Within PBE0-D3(BJ)//ωB97X-D3(BJ), the reaction PH(OH)(g) + e⁻ → P(OH)⁺(g) + H(g) + 2e⁻ (remark: not checked against measurements) is found to have a 0 K thermochemical threshold energy of 11.57 eV.

the gas-phase ion-pair formation e⁻ + TiCl3(NHtBu) → TiCl2(NHtBu)⁺ (rearranged) + Cl⁻ + e⁻ was studied in r²SCAN-D4//ωB97X-D3(BJ) (remark: not checked against measurements), where its 0 K thermochemical threshold energy equals 7.92 eV.

ion-pair production in the gas phase (e + CoCl(NH₂) → CoCl⁺ + NH₂⁻ + e) was studied in r²SCAN-D4//ωB97X-D3(BJ) (remark: not checked against measurements; an electronic state is unsure), where its 0 K thermochemical threshold energy equals 11.57 eV.

the gas-phase dissociative ionization e⁻ + SiCl2(OSiH3) → SiCl(OSiH3)⁺ + Cl + 2 e⁻ was studied in B2GP-PLYP-D3(BJ)//ωB97X-D3(BJ) (remark: not checked against measurements), where its 0 K thermochemical threshold energy equals 11.74 eV.

gas-phase NH₃⁺ formation via e⁻ + W(CO)₂(NH₃) → W(CO)₂ + NH₃⁺ + 2e⁻ was studied in r²SCAN-D4//ωB97X-D3(BJ) (remark: not checked against measurements), where its 0 K thermochemical threshold energy equals 11.39 eV.

Within CCSD(T)//ωB97X-D3(BJ), gas-phase NH₂⁺ formation via e⁻ + Ge(NH₂)₄ → Ge(NH₂)₃ + NH₂⁺ + 2e⁻ (remark: not checked against measurements) is found to have a 0 K thermochemical threshold energy of 14.99 eV.

Within PBE0-D3(BJ)//ωB97X-D3(BJ), the gas-phase dissociative electron attachment e⁻ + Zr(SiMe3)Cl3 → Zr(SiMe3)Cl2⁻ + Cl (remark: not checked against measurements) is found to have a 0 K thermochemical threshold energy of 3.66 eV.

the gas-phase dissociative electron attachment e⁻ + Ru(allyl)(CO) → Ru(CO)⁻ + allyl was studied in ωB97M-V//ωB97X-D3(BJ) (remark: not checked against measurements), where its 0 K thermochemical threshold energy equals 1.93 eV.

the gas-phase dissociative electron attachment e⁻ + SnCl2(NEtMe) → SnCl(NEtMe)⁻ + Cl was studied in r²SCAN-D4//ωB97X-D3(BJ) (remark: not checked against measurements), where its 0 K thermochemical threshold energy equals 1.54 eV.

Within CCSD(T)//ωB97X-D3(BJ), the gas-phase dissociative electron attachment e⁻ + InCl2(OSiH3) → InCl(OSiH3) + Cl⁻ (remark: not checked against measurements) is found to have a 0 K thermochemical threshold energy of 0.17 eV.

the reaction IrO₃(g) + e⁻ → IrO₂⁺(g) + O(g) + 2e⁻ was studied in ωB97M-V//ωB97X-D3(BJ) (remark: not checked against measurements; the double hybrid and the other functionals disagree), where its 0 K thermochemical threshold energy equals 14.73 eV.

Within CCSD(T)//ωB97X-D3(BJ), the gas-phase dissociative ionization e⁻ + SnH(OMe) → SnH + OCH3⁺ (rearranged) + 2 e⁻ (remark: not checked against measurements) is found to have a 0 K thermochemical threshold energy of 10.48 eV.

Within r²SCAN-D4//ωB97X-D3(BJ), the gas-phase dissociative ionization e⁻ + GaCl2(NH3) → GaCl(NH3)⁺ + Cl + 2 e⁻ (remark: not checked against measurements) is found to have a 0 K thermochemical threshold energy of 10.74 eV.

Within CCSD(T)//ωB97X-D3(BJ), the electron-impact fragmentation of WF₂Cl₃ gas into the cation WF₂Cl₂⁺ and the atomic anion Cl⁻ (remark: not checked against measurements) is found to have a 0 K thermochemical threshold energy of 8.03 eV.

the gas-phase dissociative electron attachment e⁻ + WO2(NMe2) → WO(NMe2) + O⁻ was studied in r²SCAN-D4//ωB97X-D3(BJ) (remark: not checked against measurements), where its 0 K thermochemical threshold energy equals 6.22 eV.

Within B2GP-PLYP-D3(BJ)//ωB97X-D3(BJ), dissociative electron attachment to gas-phase ZnCl(NH₂) yielding Cl⁻ and Zn(NH₂) (remark: not checked against measurements) is found to have a 0 K thermochemical threshold energy of 1.02 eV.

Within PBE0-D3(BJ)//ωB97X-D3(BJ), the gas-phase dissociative electron attachment e⁻ + BMe(NH2)2 → BMe(NH2) + NH2⁻ (remark: not checked against measurements) is found to have a 0 K thermochemical threshold energy of 4.76 eV.

the gas-phase dissociative electron attachment e⁻ + Ti(iPr)Cl3 → Ti(iPr)Cl2 + Cl⁻ was studied in r²SCAN-D4//ωB97X-D3(BJ) (remark: not checked against measurements), where its 0 K thermochemical threshold energy equals 0.94 eV.

the gas-phase dissociative ionization e⁻ + SnCl3(NiPr2) → SnCl3⁺ + NiPr2 + 2 e⁻ was studied in PBE0-D3(BJ)//ωB97X-D3(BJ) (remark: not checked against measurements), where its 0 K thermochemical threshold energy equals 11.07 eV.

Within ωB97M-V//ωB97X-D3(BJ), dissociative electron attachment to gas-phase HNCO yielding H⁻ and NCO (parent molecule: isocyanic acid) (remark: not checked against measurements) is found to have a 0 K thermochemical threshold energy of 3.94 eV.

Within ωB97M-V//ωB97X-D3(BJ), the gas-phase dissociative electron attachment e⁻ + Ti(NH2)(NMe2)2 → Ti(NH2)(NMe2) + NMe2⁻ (remark: not checked against measurements; a structure keeps a stray imaginary mode) is found to have a 0 K thermochemical threshold energy of 3.07 eV.

the gas-phase dissociative electron attachment e⁻ + SnHEt2 → SnHEt + C2H5⁻ was studied in CCSD(T)//ωB97X-D3(BJ) (remark: not checked against measurements), where its 0 K thermochemical threshold energy equals 1.78 eV.

the gas-phase dissociative electron attachment e⁻ + ZnH(vinyl) → Zn(vinyl) + H⁻ was studied in r²SCAN-D4//ωB97X-D3(BJ) (remark: not checked against measurements), where its 0 K thermochemical threshold energy equals 2.65 eV.

the gas-phase dissociative electron attachment e⁻ + CrMe2 → CrMe⁻ + CH3 was studied in CCSD(T)//ωB97X-D3(BJ) (remark: not checked against measurements; spin-contaminated), where its 0 K thermochemical threshold energy equals 1.52 eV.